Calculated properties

Task: estimate the r2SCAN+rVV10 result for the monoclinic Cd3Zn2Te5 (010) surface (Cm, #8) (4.5 Å slab).
Answer: valence band maximum below the vacuum level 5.64 eV

Q: What does PBEsol give for the (001) surface of Hf6Fe5Ni (Immm) (19.8 Å film)?
A: The density of states within about 0.2 eV of the Fermi energy is 0.767 states/eV per atom.

Q: What does r²SCAN give for the monoclinic Ca5MnP4 (010) surface (Cm, #8) (6.1 Å slab) (remark: not the ground state)?
A: The γ_surf is 1.22 J m⁻².

Task: estimate the r2SCAN+D3(BJ) result for N substituting for O (site 3 of 4) in Be2La2O5 (C2/c) (1 in 20).
Answer: net spin magnetic moment per cell 1 μ_B and maximum site-projected spin moment 0.542 μ_B